First-principles data

Crystal & Space group & System & Method & Remark & Result \\
\hline
gaseous NiBr2⁻ & - & doublet, anion of: nickel dibromide & ωB97X-D3(BJ) & - & Hirshfeld charge on Ni -0.09 e; Hirshfeld charge q(Br) per atom -0.46 e; Ni Hirshfeld spin population 0.96; Hirshfeld atomic spin population of each Br 0.02 \\
RuAl & Pm-3m, No. 221 & N atoms dispersed at random in the lattice interstices, 11.8 per 100 lattice sites, atoms at rest, averaged over directions & r2SCAN + Kubo-Greenwood on PBEsol geometries & not checked against measurements & electrical resistivity in the T → 0 limit 91.8 μΩ cm; residual electrical resistivity normalized by defect concentration 7.8 μΩ cm per % of sites \\
unsupported 6-cation-layer (010) slab cleaved from ferroelectric o-Hf$_{0.5}$Zr$_{0.5}$O$_{2}$ (Pca21) & - & polar axis c, Hf and Zr in alternate planes, with 2 HCl taken up on each face per 27 Å² cell & r2SCAN+rVV10 & not checked against measurements & average bond length d of surface Cl atoms with 1 cation neighbor 2.40 Å; average atoms-in-molecules (AIM) charge per surface Cl atom bonded to 1 cation -0.63 e; average metal–oxygen bond distance for surface O bonded to 4 cations 2.18 Å; average Bader charge of 4-fold coordinated surface O -1.34 e; average M–OH bond length for surface OH coordinated to 2 cations 2.16 Å; mean net Bader charge of OH bridging 2 cations at the surface -0.67 e \\
Si(111), with one H on each top Si atom & - & etch step (*Si)Si(OH)3 + HF(g) → *SiH + SiF(OH)3(g) (HF breaking the last Si-Si back bond; once the site has reacted with 2 H2O), 1.15 nm² cell & r2SCAN+rVV10 & not checked against measurements & pre-reaction adsorption energy, negative for a bound state -0.55 eV; ΔE$_{r}$ from isolated reactants to desorbed products -1.84 eV; ΔE from separated reactants to adsorbed products, prior to desorption -2.25 eV; desorption energy of the product molecule 0.40 eV \\
reaction TaBr$_{5}$(gas) + 9/4 Si$_{2}$H$_{6}$(gas) ⟶ TaSi$_{2}$(solid) + 5/2 SiBr$_{2}$(gas) + 27/4 H$_{2}$(gas) & - & - & r2SCAN+rVV10//rev-vdW-DF2 & this method missed its lab check, putting depositions too far uphill & electronic energy change of the reaction, ΔE 2.20 eV; reaction Gibbs energy at 200 °C with all gaseous species at partial pressures of 1 bar -1.51 eV; reaction Gibbs energy at 300 °C with all gaseous species at partial pressures of 1 bar -2.20 eV; reaction Gibbs energy at 400 °C with all gaseous species at partial pressures of 1 bar -2.90 eV \\
dissociative electron attachment to gas-phase Nb(SH) giving SH⁻ and Nb & - & - & CCSD(T)//ωB97X-D3(BJ) & not checked against measurements & 0 K thermochemical threshold energy 1.32 eV \\
C-type (bixbyite) In$_{2}$O$_{3}$(111) without adsorbates & - & Cl atom (in Cl3Hf; bonded to Hf; Cl-Hf 2.32 Å) of the adsorbed product of the step HfCl4 → HfCl3* + Cl*, coverage 0.56 per nm² & PBEsol ΔSCF on r2SCAN+rVV10 geometries & its lab check passed, but had no case like this; the product may have lower forms & Cl 2p3/2 XPS binding energy referred to the vacuum level of the surface before adsorption and calibrated to a single measured peak 203.73 eV \\
cluster of 4 ruthenium atoms on an octahedrally coordinated (1T) SnS$_{2}$ monolayer & - & lowest form found, unreacted with the surface & rev-vdW-DF2 & the same calculation in r2SCAN+rVV10 missed its lab check; a much lower form may have been missed; rests on an intact structure that is metastable against reacting with the surface; the flat form isn't level & energy to remove one atom from the cluster as an isolated adatom 2.25 eV; fragmentation energy into adsorbed clusters of 2 and 2 atoms 4.88 eV \\